Computed values

CdCu2O8V2Zn (C2/m, no. 12), +3% (001) biaxial strain
functional: r2SCAN
lowest optical-branch frequency at the BZ center (negative for an imaginary mode): -38.73 1/cm
direction-averaged optical dielectric constant: 5.852
zero-frequency electronic refractive index (directional average): 2.419

Ag2InAlTe2Se2 (P1)
functional: PBEsol
lowest optical-branch frequency at the BZ center (negative for an imaginary mode): 28.72 1/cm

Mg3Pd6Ag2Au (C2/m), +1.6% biaxial strain in the (001) plane
functional: SevenNet-l3i5 (machine-learned potential)
lowest optical-branch frequency at the BZ center (negative for an imaginary mode): 57.71 1/cm

C2PSiV4 (P-6m2, no. 187)
functional: PBEsol
lowest optical-branch frequency at the BZ center (negative for an imaginary mode): 151.0 1/cm
basal-plane resistivity due to electron-phonon scattering at 300 K: 28.08 μΩ-cm
c-axis electron-phonon resistivity at 300 K: 31.78 μΩ-cm
EPC constant λ: 0.497
electron mean free path λ (300 K): 4.045 nm

CuGe2O6Sn (R3, no. 146)
functional: rVV10
lowest optical-branch frequency at the BZ center (negative for an imaginary mode): 87.88 1/cm

Ba3CdO4 (Cmmm, no. 65), in the Ba3SrO4 lattice
functional: r2SCAN
lowest optical-branch frequency at the BZ center (negative for an imaginary mode): -128.0 1/cm
direction-averaged optical dielectric constant: 4.491
zero-frequency electronic refractive index (directional average): 2.119

CaN6 (Fddd, no. 70)
functional: PBEsol
lowest optical-branch frequency at the BZ center (negative for an imaginary mode): 64.65 1/cm
κl,avg (300 K): 2.163 W/m·K
directionally averaged lattice thermal conductivity at 300 K without isotope scattering: 2.163 W/m·K

C15 Co2Ti, +1% (110) biaxial strain
functional: MEAM (force field)
lowest optical-branch frequency at the BZ center (negative for an imaginary mode): 90.88 1/cm

O8ScTa2Y (P2, no. 3)
functional: MACE-MPA-0+D3(BJ) (machine-learned potential)
lowest optical-branch frequency at the BZ center (negative for an imaginary mode): 86.86 1/cm

cubic SiV3, uniaxial strain ∥ [110]: -3%
functional: HSE06
lowest optical-branch frequency at the BZ center (negative for an imaginary mode): -80.28 1/cm

Ta5V (P-3m1, no. 164)
functional: HSE06
lowest optical-branch frequency at the BZ center (negative for an imaginary mode): 81.64 1/cm

Rh2Cu3 (I4/mmm), at 16 GPa
functional: r2SCAN
lowest optical-branch frequency at the BZ center (negative for an imaginary mode): 115.9 1/cm

GaSSeTl (P6_3mc, no. 186)
functional: PET-MAD-S 1.6+D3(BJ) (machine-learned potential)
lowest optical-branch frequency at the BZ center (negative for an imaginary mode): 18.54 1/cm

Al2CuRu (Cm, no. 8)
functional: PBEsol
lowest optical-branch frequency at the BZ center (negative for an imaginary mode): 120.9 1/cm

BaMgO8S2 (R-3, no. 148)
functional: r2SCAN+D4
lowest optical-branch frequency at the BZ center (negative for an imaginary mode): 101.6 1/cm
direction-averaged optical dielectric constant: 2.654
zero-frequency electronic refractive index (directional average): 1.629
double refraction (ne − no): -0.030

Ag2AuIn (Pmmm, no. 47)
functional: LDA
lowest optical-branch frequency at the BZ center (negative for an imaginary mode): 86.65 1/cm